We ran r²SCAN on r²SCAN+rVV10 geometries on intact adsorbed iPrOH on hydroxylated (0001) surface of hexagonal La₂O₃ with 10.0 OH groups per nm² (coverage 0.83 per nm²) (remark: one of several forms of this termination; the surface is metastable, as it has a lower form) and found that its vacuum-level shift upon adsorption (vs. the adsorbate-free surface) is 0.00 eV.

We ran DFT-r2SCAN on interstitial Pd in Ta5N6 in P63/mcm and found that its net Bader charge of palladium is 0.24 e, its magnetic moment on the Pd atom is 0 μB, its V_rel is 10.7 Å³ and its closest Pd-N contact is 2.02 Å.

When the reaction O-H* + O-ZnEt* → (O)2Zn* + C2H6 (later ligand exchange; following O-H* + ZnEt2 → O-ZnEt* + C2H6; the grafted Zn is bonded to one O and one OH of the surface) on hydroxylated rutile SnO2(110), with 4.7 terminal OH and 4.7 bridging OH per nm² (1.29 nm² cell) is calculated with transition-state theory on RPBE//r²SCAN+rVV10 (remark: r2SCAN+rVV10 missed its lab check on barriers; sensitive to the slab's thickness), the log₁₀ of the first-order rate constant for barrier crossing at 100 °C, in s⁻¹ is -1.4, the log₁₀ of the first-order rate constant for barrier crossing at 200 °C, in s⁻¹ is 1.5, the log₁₀ of the first-order rate constant for barrier crossing at 300 °C, in s⁻¹ is 3.4 and the log₁₀ of the first-order rate constant for barrier crossing at 400 °C, in s⁻¹ is 4.7.

We ran optB88-vdW//rev-vdW-DF2 on Ir(cod)Cp adsorbed on Ir(211) precovered with 1.6 (Cp) per nm² (1.82 nm² cell, cod: 1,5-cyclooctadiene) (remark: the same calculation in rev-vdW-DF2 missed its lab check on clean surfaces) and found that its formation energy (against Ir(cod)Cp(g)) is -3.12 eV and its adsorption energy penalty vs. the clean surface (positive = weaker binding) is 0.84 eV.

We ran LAK on r²SCAN geometries on ZnO (P63mc) with Hf on 6.25% of the Zn sites (2.6×10²¹ cm⁻³) (periodic array of neutral dopants, at the undoped r2SCAN lattice, site symmetry 3m, no spin-orbit coupling) (remark: the same calculation in HSE06 missed its lab check; another form is close in energy, and other methods may prefer it) and found that its m_opt,∥c (undoped host, RBA, matched electron concentration) is 0.669 m_0 and its optical mass tensor component normal to c for undoped host bands rigidly filled to the same electron density is 0.711 m_0.

When aluminum at the hafnium position paired with aluminum at the hafnium position in baddeleyite-type HfO₂ (charge -1, spin 1/2, about C1 symmetry, nucleus: Hf with 7 O at 2.02 to 2.32 Å, 2.18 Å from the atom with the most spin) is calculated with DFT-HSE06 (remark: this charge is never the stable one), the N↑ − N↓ in the atom's Voronoi cell is -0.004 electrons and the d-projected spin magnetization within the atom's PAW sphere is -0.006 electrons.

When an H interstitial near the Al₂SiO₅/GaN(0001) interface (5.1 Å into the GaN from interface 2, the N face, (000-1), of GaN against Al2SiO5, bonded to 1 N at charge +1, bonded to 3 Ga at charge -1) is calculated with DFT-HSE06 (remark: one site in one model; one charge is only metastable; this method missed its lab check; includes rebonding), the vertical trap level above E_V of GaN, charge state 0 → +1 is 0.01 eV, the energy gained by relaxing the defect in charge state +1 from the geometry of charge state 0 is 4.40 eV and the mass-weighted structural difference between the equilibrium geometries in charge states +1 and 0 is 9.8 amu^½ Å.

When Co on Al's site in wurtzite AlN in P63mc (charge -1, spin 3/2, about C3v symmetry, nucleus: Al with 4 N at 1.84 to 1.91 Å, 3.11 Å from the atom with the most spin, mean of 6 alike) is calculated with PBEsol on HSE06 geometries, the ²⁷Al quadrupolar coupling constant is -4.43 MHz and the N↑ − N↓ in the atom's Voronoi cell is 0.010 electrons.

We ran DFT-r2SCAN on Ti/C co-substituted wurtzite AlN (8.33% of cation sites Ti, 8.33% of anion sites C) (stress-free, one quasi-random Al44Ti4C4N44 cell, uniform polarization reversal through the layered hexagonal structure) (remark: the same calculation in r2SCAN+rVV10 missed its lab check; real films switch at far lower fields) and found that its forward intrinsic coercive field (maximum-slope estimate from the switching path) is 25.2 MV/cm and its intrinsic E_c from the steepest slope of the path (backward) is 23.8 MV/cm.

We ran HISS on a Si vacancy near the SiO₂/Si₀.₇₅Ge₀.₂₅(110) interface (Si₀.₇₅Ge₀.₂₅ strained to Si) (6.7 Å into the Si0.75Ge0.25 from interface 1, at a site bonded to 2 Ge + 2 Si) (remark: one site in one model; shallow levels aren't counted) and found that its lowest-energy charge state with the Fermi level at the Si₀.₇₅Ge₀.₂₅ valence band edge is 0.00 e and its stable charge state for the Fermi level at the Si₀.₇₅Ge₀.₂₅ conduction band minimum is -2 e.

We ran LAK on r²SCAN geometries on an O atom (bonded to 3 Ga and 1 Zn; 3.00 Å from the defect) at an O vacancy holding one H (charge +1; as H on metal; the missing O was bonded to 1 In and 2 Ga; nearest metals Ga at 1.8 Å, In at 2.3 Å, Zn at 2.8 Å, Zn at 2.8 Å and Zn at 3.1 Å) in amorphous oxide with a metal composition of In:Ga:Zn = 1:2:1 (remark: such values missed their lab check; a learned potential made the glass) and found that its ¹⁷O quadrupolar coupling constant C_Q is 3.37 MHz.

When the reaction AlCl3(PMe3)* + 3 H* (on O) → Al vacancy holding 3 H + AlCl3(PMe3)(g) at a top Al atom (originally bonded to 3 O) on bare amorphous Al2O3 (1.11 nm² cell) is calculated with r²SCAN+rVV10 (remark: not checked against measurements; a state may be metastable; one patch of a glass that a learned potential made), the energy required for desorption of the etch product is 2.54 eV.

We ran DFT-r2SCAN on Zr substitution for Cu at the (112)[11̄0] symmetric tilt GB in CuAl₂ (θ phase) (substituting for Cu 0.4 Å from the boundary plane, one solute atom per 0.83 nm²) (remark: not checked against measurements; the solute relaxes over 1 Å off that site) and found that its solute segregation energy, referenced to a substitutional site in bulk CuAl₂ (negative values favour segregation) is -1.47 eV.

We ran BEEF-vdW on rescaled rev-vdW-DF2 geometries on a single niobium atom substituted into the copper lattice 2.1 Å beneath the (111) face (remark: the same calculation in rev-vdW-DF2 missed its lab check on pure metals) and found that its reaction energy ΔE for host + Nb(s) → Nb-substituted host + Cu(s) is 1.31 eV and its ΔE_seg (this site minus the equivalent site at 4.1 Å depth) is 0.06 eV.

We ran PBEsol on HSE06 geometries on boron at the carbon position paired with chlorine at the carbon position in 4H-SiC in P6₃mc, no. 186 (4H polytype, charge +1, spin 1/2, on the hexagonal site of C and the quasi-cubic site of C, about Cs symmetry, nucleus: B with 4 Si at 1.85 to 1.94 Å, part of the defect, 5.39 Å from the atom with the most spin) and found that its isotropic hyperfine parameter a for ¹¹B is -0.11 MHz, its axial part b of the boron-11 hyperfine tensor (where A∥ = a + 2b) is 0.14 MHz, its e²qQ/h for ¹¹B is -0.44 MHz and its N↑ − N↓ in the atom's Voronoi cell is 0.001 electrons.

When the reaction Zn* + 2 F* + CH4(g) → Zn vacancy + ZnF(CH3)(g) + HF(g) at a top Zn atom (originally bonded to 5 F) on ZnF₂(101) slab (1.32 nm² cell) is calculated with ωB97M-V//r²SCAN+rVV10 (remark: r2SCAN+rVV10 missed its lab check on which materials etch), the overall reaction energy per atom removed is 4.19 eV.

We ran DFT-r2SCAN on an In atom (bonded to 6 O; 3.90 Å from the defect) at an O vacancy (charge +2; the missing O was bonded to 2 In and 1 Zn; nearest metals Zn at 2.2 Å, In at 2.3 Å, In at 2.4 Å, Zn at 2.7 Å and In at 3.0 Å) in amorphous oxide with a metal composition of In:Ga:Zn = 3:1:2 (remark: such values missed their lab check, which had only other elements; a learned potential made the glass; includes a lasting rearrangement of the glass) and found that its indium-115 quadrupolar coupling C_Q is -112 MHz and its η_Q is 0.26.

When an O atom (bonded to 4 Ga; 2.93 Å from the defect) at interstitial H (charge -1; as a hydroxyl; nearest metals Ga at 2.4 Å, Ga at 2.6 Å, Ga at 2.8 Å, Ga at 2.8 Å and Ga at 2.9 Å) in amorphous-phase Ga₂O₃ is calculated with LAK on r²SCAN geometries (remark: such values missed their lab check; a learned potential made the glass; metals trap two of the electrons; the sign means little, as η is near 1), the ¹⁷O quadrupolar coupling constant C_Q is 1.93 MHz.

We ran r²SCAN+rVV10 on the reaction O-Zr(NEt2)3* + H2O → O-Zr(NEt2)2(OH)* + HNEt2 (co-reactant's ligand exchange; following O-H* + Zr(NEt2)4 → O-Zr(NEt2)3* + HNEt2; the grafted Zr is bonded to two O of the surface) on hydroxylated m-ZrO₂(1̄11) surface with 4.5 nm⁻² of bridging OH (1.33 nm² cell) and found that its zero-point energy correction to the activation barrier from the adsorbed state is -0.12 eV, its zero-point energy of the transition state relative to that of the isolated reactants is 0.00 eV and its ZPE correction to the pre-reaction adsorption energy is 0.12 eV.

When a Zn atom (bonded to 4 O; to 5 O without the defect; 3.69 Å from the defect) at an O vacancy (charge 0; the missing O was bonded to 1 In, 2 Ga and 1 Zn; nearest metals In at 1.6 Å, Ga at 1.6 Å, Ga at 2.7 Å, Zn at 3.1 Å and Ga at 3.2 Å) in amorphous oxide with a metal composition of In:Ga:Zn = 3:2:1 is calculated with DFT-r2SCAN (remark: not checked against measurements; a learned potential made the glass; the structure isn't a minimum in HSE06; with the core hole its sign may differ), the Zn 1s binding energy shift in the initial-state approximation, relative to the Zn mean in the pristine film is 0.47 eV and the initial-state Zn 1s core-level binding energy shift relative to the same atom in the defect-free structure is 0.33 eV.

When a Ga atom (with a share of the trapped electrons; neighbours O at 1.87, 1.93 and 2.01 Å; nearest metal In at 2.56 Å; 3.28 Å from the defect) at interstitial H (charge -1; as a hydroxyl; nearest metals In at 2.4 Å, Ga at 2.5 Å, Ga at 2.7 Å, In at 2.8 Å and In at 2.8 Å) in amorphous oxide with a metal composition of In:Ga:Zn = 1:4:1 is calculated with HSE06 ΔSCF on r²SCAN geometries (remark: not checked against measurements; a learned potential made the glass; metals trap two of the electrons, and in HSE06 such forms are almost never as stable as charge +1; includes a lasting rearrangement of the glass; without the cell's charged background, about 0.2 eV higher per unit of positive charge), the Ga 2p binding energy relative to the average for gallium in the defect-free film is -0.46 eV.

We ran DD-r²SCAN on iridium at the titanium position in rutile TiO₂ in P4₂/mnm, no. 136 (net spin 1 μB at charge 0 and 0 μB at charge -1) (remark: depends on the cell's size; such values missed their lab check) and found that its vertical luminescence energy for conduction-band electron capture, initial defect charge 0 is 0.90 eV and its E_opt (vertical), electron photoionization to the conduction band from charge -1 is 2.17 eV.

When an ordered monolayer of the alcohol C12H26O (R-OH → RO* + H*, R = dodecyl, H* on a surface anion) on bare (100) surface of MgO (3.25 molecules per nm², 2 per cell) is calculated with rev-vdW-DF2 (remark: protons moved, so the layer isn't quite the equation's product), the number of gauche defects in the chains is 0 per cell, the avg. no. of bonds to substrate is 1 per molecule and the average adsorbate–substrate bond length d(O–Mg) is 2.12 Å.

When a Si dangling bond (backed by two C and one N) with P substituted for the Si, near the interface of nitrided SiO₂ on 4H-SiC(112̄0) (0.7 Å into the 4H-SiC from interface 1) is calculated with TASK (remark: one site in one model; the same calculation in HSE06 missed its lab check), the defect level (+1/0) above E_V of 4H-SiC is 0.27 eV.

When a-In-Ga-O (cation ratio In:Ga = 3:1) (defect-free, quenched sample 5) is calculated with LAK ΔSCF on r²SCAN geometries (remark: such values missed their lab check; a learned potential made the glass), the shift in the average binding-energy separation (O 1s minus In 3d) with respect to crystalline In₂O₃ is -0.01 eV and the offset of the mean oxygen 1s minus gallium 2p binding-energy difference from the crystalline beta-Ga₂O₃ value is -0.40 eV.

We ran HSE06 at r²SCAN's lattice on aluminum at the indium position in bixbyite In₂O₃ in Ia3̄, no. 206 (charge +1, C2 symmetry, local vibrational mode: the highest of 2, mostly of atoms other than the defect's Al, in a phonon gap) (remark: its lab check passed, but had no case like this; may lie within the host's longitudinal optical band) and found that its vibrational frequency in the harmonic approximation is 267 cm⁻¹.

We ran DFT-r2SCAN on an In atom (bonded to 5 O; to 6 O without the defect; 2.97 Å from the defect) at an O vacancy holding one H (charge -1; as H on metal; the missing O was bonded to 1 In, 2 Ga and 1 Zn; nearest metals Ga at 1.6 Å, Ga at 1.8 Å, Zn at 2.5 Å, In at 2.8 Å and Ga at 3.3 Å) in amorphous oxide with a metal composition of In:Ga:Zn = 2:3:1 (remark: such values missed their lab check, which had only other elements; a learned potential made the glass; metals trap two of the electrons, and in HSE06 such forms are almost never as stable as charge +1) and found that its indium-115 quadrupolar coupling C_Q is 186 MHz and its η_Q is 0.67.

We ran a mean-field microkinetic model on rev-vdW-DF2 (worse than guessing on published processes) on thermal ALD of Ru on Ru(10-15) from Ru(Me-amd)2(CO)2, then N2H4 (doses: 10 Pa for 2 s then 100 Pa for 10 s, with 5 s purges, Me-amd: N,N'-dimethylacetamidinate) (remark: this model missed its lab check; every site acts as a step edge in the model; the precursor already loosens a ligand as it lands; the model has no sink for the precursor's carbon, so any that stays limits growth; by-products leave only because the model's crowding weakens their binding; self-limited growth; growth that counts as self-limited may still rise with the dose) and found that its net growth per cycle (GPC) of Ru at 300 °C is 0.46 atoms/nm² and its net growth per cycle (GPC) of Ru at 400 °C is 1.4 atoms/nm².

We ran rev-vdW-DF2 on Si-for-Sn substitution in a freestanding monolayer of SnO (remark: the same atoms are lower as another defect; an unsure charge correction; such values missed their lab check) and found that its (−/2−) level relative to the valence band maximum is 3.33 eV, its (−/2−) level's depth below the conduction band minimum is -0.28 eV and its vacuum-aligned ε(-1/-2) is -2.26 eV.

When a Ga atom (in C2H6Ga; bonded to 2 C, and to O of the surface) of reacted GaMe3 (split into C2H6Ga (on O) and C2H6 (with CH3 from the slab, with no bond to the surface)) on α-cristobalite SiO2(101) with 4.9 OCH3 per nm² (coverage 0.61 per nm²) is calculated with r²SCAN on r²SCAN+rVV10 geometries (remark: other products may be lower), the Bader effective charge of gallium in the ground state is 1.49 e, the Bader charge of Ga with the core hole (hole charge included) is 1.81 e and the screening electrons gained by the adsorbate with the core hole (Bader count, which overstates charge transfer) is 0.28.

We ran CCSD(T)//ωB97X-D3(BJ) on the vapor-phase oxidative addition (OA) step RhCl₃ + CH₃CH₂I → Rh(C₂H₅)Cl₃I (remark: the same calculation in ωB97M-V missed its lab check on transition metals' reaction enthalpies; a ground state's spin is unsure; a large T1 diagnostic; a species has a lower, rearranged form) and found that its reaction enthalpy ΔH_r (298 K) is -48.0 kJ/mol.

We ran DFT-r2SCAN on copper at the gallium position paired with silicon at the gallium position in GaAs (charge -1) and found that its QTAIM charge of a single As atom 1.3 Å away from the defect centre is -0.66 e, its q_Bader(As) at 3.1 Å from the defect centre (mean of 2 atoms, lower-valued of 2 distinct sets there) is -0.75 e, its average Bader charge of 2 As atoms 3.1 Å from the defect center (higher-valued of 2 types at that distance) is -0.59 e, its avg. Bader charge (2 Ga sites, 3.4 Å from defect center) is 0.66 e, its avg. Bader charge (2 Ga sites, 3.5 Å from defect center) is 0.65 e and its QTAIM charge of a single As atom 4.1 Å away from the defect centre is -0.58 e.